First-principles data

Task: estimate the transition-state theory on HSE06-D3(BJ)//r²SCAN+rVV10 result for the reaction HfCl4 → HfCl3* + Cl* at a full inhibitor layer of methanethiol (bound by MeSH + OH* → CH3S* + H2O; 3.3 per nm²) on a-HfO₂ with an OH site density of 6.7 sites/nm² (A = 1.19 nm², P = 10 Pa) (remark: not checked against measurements; from a constrained structure, not a true saddle; one patch of a glass that a learned potential made; the constraint may raise the top; with estimated vibrations).
Answer: decadic logarithm of the rate coefficient in s⁻¹ for reaction out of the adsorbed state at 250 °C 4.0

Q: What does rev-vdW-DF2//r²SCAN+rVV10 give for the reaction RuCpEt(CO)2 → Ru(C5H5)(CO)2* + Et* (RuCpEt(CO)2 = dicarbonyl(cyclopentadienyl)(ethyl)ruthenium) at a full inhibitor layer of bis(dimethylamino)dimethylsilane (bound by SiMe2(NMe2)2 → SiC4H12N* + C2H6N*; 1.1 per nm²) on pristine TiN(100) (supercell area of 1.78 nm²) (remark: not checked against measurements; its electronic state is in doubt; other bonds change too; the inhibitors move aside, over an unknown barrier)?
A: The TS energy relative to separated reactants is 0.91 eV, the reaction barrier from the adsorbed state is 1.57 eV, the transition-state destabilization by the inhibitor (positive if raised), inhibited minus uninhibited surface at their respective best sites is 0.96 eV and the energy of the adsorbed products relative to the separated reactants is -0.12 eV.